Simulation summary

When epsilon-FeSi is calculated with mBJ, the calculated bandgap is 0.37 eV. Measurements on it find a band gap of 0.06 eV (B20, approximate value). When Sn3Si5 (C2/c) is calculated with DFT-PBEsol, the calculated bandgap is 0.43 eV. We ran DFT-PBE on KMoAl2F6 (Fm-3m) (remark: doubtful: the gap is so narrow that the bands may be crossed or inverted) and found that its calculated bandgap is 0.06 eV. When As2O7Zn2 (#12) is calculated with HSE06@PBE, the calculated bandgap is 3.66 eV.